{"compound": "Ni5Cu", "space_group": "P4/mmm, #123", "system": "(110) face, 3.5 Å film", "method": "PBEsol+DMFT", "largest lasting moment of a d shell in the paramagnet [μB]": 0.607, "largest instantaneous moment of a d shell [μB]": 1.035, "mass enhancement of the quasiparticles": 4.367}
{"compound": "WAl3", "space_group": "Fmmm, #69", "method": "OFR2", "density of states within about 0.4 eV of the Fermi level [states/eV per atom]": 0.649}
{"compound": "NaMg2InSe4", "space_group": "I-42m, #121", "system": "lead substituting for indium, 1 in 5", "method": "LDA", "remark": "doubtful: the moment doesn't fit the electron count, so bands are partly filled on this k-mesh", "net spin moment of the cell [μB]": 0.754, "largest spin moment on one atom [μB]": 0.091}
{"compound": "SbAsP6", "space_group": "R3, #146", "method": "LDA", "remark": "doubtful", "electron effective mass [electron masses]": 0.39}
{"compound": "Mo3N2", "space_group": "R-3c, #167", "system": "(10-11) face, 8.3 Å film", "method": "HSE06", "remark": "doubtful: it includes the strain energy of another functional's geometry", "surface energy [J/m²]": 2.31}
{"compound": "LaVO4", "space_group": "I41/a", "system": "(001) surface, 5.9 Å film", "method": "PBEsol", "surface energy [J/m²]": 0.62}
{"compound": "K2TlPO4", "space_group": "Imm2, #44", "system": "(100) face, 14.2 Å film", "method": "HISS", "electron affinity [eV]": 2.33}
{"compound": "ordered In0.375Ga0.625Se", "space_group": "P3m1, #156", "system": "tin substituting for gallium (site 4 of 5), 1 in 15", "method": "HSE06+D3(BJ)", "calculated gap between filled and empty levels [eV]": 0.000, "largest spin moment on one atom [μB]": 0.173}
{"compound": "Ti2RhN", "space_group": "R-3m, #166", "system": "(11-20) face, 4.4 Å film", "method": "r2SCAN", "work function [eV]": 3.71}
{"compound": "CaPdPtGe2", "space_group": "Cmme, #67", "system": "arsenic substituting for germanium (5-fold site), 1 in 12", "method": "r2SCAN", "density of states within about 0.4 eV of the Fermi level [states/eV per atom]": 0.440}
{"compound": "Al2B4N5P", "space_group": "R3, #146", "system": "2D form, 2 layers", "method": "r2SCAN+D3(BJ)", "remark": "doubtful", "electron affinity [eV]": 4.22}
{"compound": "MgZn2S2Te", "space_group": "Imm2, #44", "system": "(100) face, 4.0 Å film", "method": "PBEsol", "electron affinity [eV]": 3.30}
{"compound": "Au8Ge", "space_group": "I4/mmm, #139", "system": "(110) face, 6.2 Å film", "method": "HSE06", "remark": "doubtful: it includes the strain energy of another functional's geometry", "surface energy [J/m²]": 0.95}
{"compound": "Pd6SnSb2", "space_group": "P-62m, #189", "system": "(10-10) face, 12.9 Å film", "method": "HSE06", "work function [eV]": 4.64}
{"compound": "CrAl7", "space_group": "Fm-3m, #225", "system": "neutral nitrogen interstitial, 32-atom cell", "method": "PBEsol+SOC", "density of states within about 0.4 eV of the Fermi level [states/eV per atom]": 0.480, "largest spin moment on one atom [μB]": 2.648, "largest orbital moment on one atom, in size [μB]": 0.012}
{"compound": "Ti2NbIn", "space_group": "Fm-3m, #225", "system": "(110) face, 4.6 Å film", "method": "LDA", "work function [eV]": 4.23}
{"compound": "Nb2Mn3Al", "space_group": "P63/mmc", "method": "r2SCAN", "magnetic moment [μB per atom]": 0.45}
{"compound": "Sr4Sb3", "space_group": "I-43d", "system": "neutral Sb vacancy, 28-atom cell, Sr-rich", "method": "HSE06", "remark": "doubtful: it includes the strain energy of another functional's geometry", "formation energy [eV]": -2.59}
{"compound": "ordered BiSbSe1.5Te1.5", "system": "neutral bismuth on the tellurium site (3-fold site) in a sheet, 20-atom cell, from the pure elements", "method": "r2SCAN", "remark": "doubtful: the cells may differ in a second way, such as a distortion that only some of them made, so their differences needn't come from the stated change", "formation energy [eV]": 1.03}
{"compound": "Rb2HgGeSe4", "space_group": "I-42m", "system": "(001) surface, 17.3 Å film", "method": "LDA", "calculated band gap [eV]": 0.00}
{"compound": "Y5Ga2Ge2", "space_group": "Cm, #8", "method": "N12", "remark": "doubtful: it includes the strain energy of another functional's geometry", "energy of mixing from Y5Ga4 and Y5Ge4 in the C2/m structure [meV/atom]": -22.19}
{"compound": "Ca5P3H", "space_group": "P6_3/mcm, #193", "method": "SOGGA", "calculated widest gap near the Fermi level [eV]": 0.572, "calculated gap between filled and empty levels [eV]": 0.572}
{"compound": "Sn3Si5C3Ge5", "space_group": "Pm, #6", "system": "phosphorus substituting for germanium (site 1 of 5), 1 in 10", "method": "r2SCAN+SOC", "remark": "doubtful: it includes the strain energy of another functional's geometry", "substitution energy [eV]": -0.17}
{"compound": "Au2Cu2Sn", "space_group": "P4/mbm, #127", "system": "neutral copper monovacancy, 30-atom cell, from the pure elements", "method": "PBEsol", "remark": "doubtful", "formation energy [eV]": 0.19}
{"compound": "CdZn2S3", "space_group": "Cm", "system": "neutral Zn vacancy (site 4 of 4), 36-atom cell", "method": "r2SCAN+D3(BJ)", "remark": "doubtful: the moment doesn't fit the electron count, so bands are partly filled on this k-mesh", "calculated widest gap near the Fermi level [eV]": 2.198, "calculated gap between filled and empty levels [eV]": 0.000}
{"compound": "manganese tetraboride", "system": "(010)-oriented slab, about 11 Å thick", "method": "PBEsol", "lattice constant a [Å]": 2.918, "lattice constant b [Å]": 4.566, "mean distance to the nearest neighbour [Å]": 1.750, "height between the outermost atoms [Å]": 10.02}
{"compound": "ScHfZr6", "space_group": "P-6m2, #187", "system": "tantalum substituting for zirconium (site 1 of 2), 1 in 18", "method": "PBEsol", "substitution energy [eV]": 0.56}
{"compound": "LaIr2B2C", "space_group": "I4/mmm, #139", "system": "(100) face, 5.8 Å film", "method": "rev-vdW-DF2", "work function [eV]": 4.47}
{"compound": "TaNb5", "space_group": "F-43m, #216", "method": "MACE-MPA-0 (machine-learned potential)", "transverse speed of sound in a polycrystal [km/s]": 2.070, "elastic Debye temperature [K]": 261.9}
{"compound": "SrTiF5", "space_group": "C2/c, #15", "system": "neutral titanium monovacancy, 28-atom cell, from the pure elements", "method": "PBEsol", "formation energy [eV]": 2.76}
{"compound": "lanthanum fluoride sulfide", "space_group": "P-6m2, #187", "method": "PBEsol", "calculated widest gap near the Fermi level [eV]": 1.448, "calculated gap between filled and empty levels [eV]": 1.448, "expt.": "LaSF (tetragonal, PbFCl type, P4/nmm): optical gap = 3.0 eV (diffuse reflectance)"}
{"compound": "Rb2YScS4", "space_group": "P-3m1, #164", "system": "(11-20) face, 7.8 Å film", "method": "BEEF-vdW", "electron affinity [eV]": 2.42}